DFT results

## Al7BN8 in Cm, Pd(B) center, atomically ordered alloy
DD-RSH-CAM results
nearest-neighbor Pd-N distance (charge state +2): 1.96 Å
magnitude of the Pd displacement from its lattice site for defect charge +2: 0.24 Å
nearest-neighbor Pd-N distance (charge state +1): 2.00 Å
magnitude of the Pd displacement from its lattice site for defect charge +1: 0.21 Å
nearest-neighbor Pd-N distance (charge state 0): 2.10 Å
magnitude of the Pd displacement from its lattice site for defect charge 0: 0.11 Å